First-principles data

crystal  space group  method  result
Zr3TeBr7  P3m1  r2SCAN+rVV10  NN Zr–Br separation 2.68 angstrom; NN Zr–Te separation 2.82 angstrom
LiPaSe2  R-3m  r2SCAN  NN Li–Se separation 2.78 angstrom; NN Pa–Se separation 2.92 angstrom
FePd3Pt4  C2/m  r2SCAN  NN Fe–Pt separation 2.68 angstrom; NN Pd–Pt separation 2.70 angstrom; first-neighbor distance r(Pd–Pd) 2.75 angstrom
HfCu8Au3  R3m  r2SCAN  first-neighbor distance r(Cu–Cu) 2.42 angstrom; NN Cu–Au separation 2.80 angstrom; NN Hf–Cu separation 2.84 angstrom
Ba2Sc2O5  Pnma  r2SCAN  NN Sc–O separation 1.97 angstrom; NN Ba–O separation 2.68 angstrom
CoPtSn4  R-3m  r2SCAN  NN Co–Sn separation 2.63 angstrom; NN Pt–Sn separation 2.77 angstrom
Na2AuTeI6  P1  r2SCAN+rVV10  NN Au–I separation 2.62 angstrom; NN Te–I separation 2.93 angstrom; NN Na–I separation 3.11 angstrom
Cs4HI2Br  P2/m  r2SCAN+rVV10  NN Cs–H separation 3.38 angstrom; NN Cs–Br separation 3.56 angstrom; NN Cs–I separation 3.73 angstrom
C14H12F2O8Zn  C2/c  r2SCAN+rVV10  NN H–O separation 0.98 angstrom; NN H–C separation 1.08 angstrom; NN C–O separation 1.25 angstrom; NN C–F separation 1.36 angstrom; first-neighbor distance r(C–C) 1.37 angstrom; NN Zn–O separation 1.96 angstrom
Ba5PbI4  I4/m  r2SCAN+rVV10  NN Ba–Pb separation 3.38 angstrom; NN Ba–I separation 3.51 angstrom
LaAuGaAl2  Imm2  r2SCAN  NN Au–Al separation 2.49 angstrom; NN Au–Ga separation 2.60 angstrom; NN La–Al separation 3.26 angstrom
Gd2Cu2Cd  P4/mbm  r2SCAN  first-neighbor distance r(Cu–Cu) 2.54 angstrom; NN Gd–Cu separation 2.90 angstrom; NN Cu–Cd separation 3.00 angstrom
CsLi2I2Cl  Cmcm  r2SCAN+rVV10  NN Li–Cl separation 2.39 angstrom; NN Li–I separation 2.70 angstrom; NN Cs–I separation 3.88 angstrom
NdPaSe4  C2/m  r2SCAN+rVV10  NN Pa–Se separation 2.73 angstrom; NN Nd–Se separation 2.93 angstrom
CaPd3Si2  C2/m  r2SCAN  NN Pd–Si separation 2.37 angstrom; NN Ca–Si separation 3.04 angstrom
CaPuO2Br  P2_1/m  r2SCAN+U  NN Pu–O separation 2.18 angstrom; NN Ca–O separation 2.27 angstrom; NN Ca–Br separation 3.07 angstrom